First-principles data

r2SCAN+SOC run on cubic NbRh₃ in Pm3̄m, biaxial ε_∥ = -2%, (111) plane finished: average DOS within approximately ±0.2 eV of the Fermi level = 0.506 states/eV per atom, mean Fermi speed = 5.632 10⁵ m/s, strain energy per atom = 23.08 meV per atom, mean in-plane stress (negative in compression) = -13.40 GPa
r2SCAN run on V2Pd in C2/m finished: unit cell dimension a = 4.132 Å, lattice parameter b = 3.258 Å, c = 6.460 Å, density ρ = 8.392 g/cm^3, mean nearest-neighbour distance = 2.564 Å, mean Pd–neighbor distance (12 nearest neighbors) = 2.741 Å